Calculated properties

Task: estimate the DFT-r2SCAN result for orthorhombic Cu(PF₆)F in Imma.
Answer: maximum phonon frequency 985 1/cm, highest long-wavelength LO phonon frequency ω_LO 985 1/cm, average phonon frequency 384 1/cm, Θ_D from the first moment of the phonon DOS 737 K, maximum phonon gap width Δω_max 63 1/cm and vibrational zero-point energy 71.5 meV per atom

Q: What does DFT-r2SCAN give for tetragonal ordered MgSe₀.₅S₀.₅ in I-42d (at 300 K)?
A: The ω at 50% κ_ph accumulation is 52 1/cm and the ω at 90% κ_ph accumulation is 130 1/cm.